Formula	Symmetry	System	Functional	Remark	Relative energy taking the P3̄m1 atomic ordering with 29% unlike-species pairs as zero [meV per atom]
Pb₂Bi₂S₅	P3̄m1	P3̄m1 ordering, 0% unlike pairs	HSE06	doubtful: it includes the strain energy of another functional's geometry	187.1